Crystal  Symmetry  Method  Result
Al4CuNaAs2  R-3m  DFT-r2SCAN  mass density 3.71 g/cm³; crystal binding energy relative to isolated atoms 3.57 eV/atom; N(EF) 0.12 per eV per atom
Ca3Li2N6  P63/mcm  DFT-r2SCAN  mass density 2.67 g/cm³; decomposition energy (negative if stable) 74 meV/atom; crystal binding energy relative to isolated atoms 4.03 eV/atom; N(EF) 0.24 per eV per atom
CsRbHfWB2O9  P21  DFT-r2SCAN  mass density 4.55 g/cm³; crystal binding energy relative to isolated atoms 6.31 eV/atom
PbHgSb  P-6m2  r2SCAN+rVV10  mass density 10.25 g/cm³; decomposition energy (negative if stable) 92 meV/atom; crystal binding energy relative to isolated atoms 2.12 eV/atom; N(EF) 0.42 per eV per atom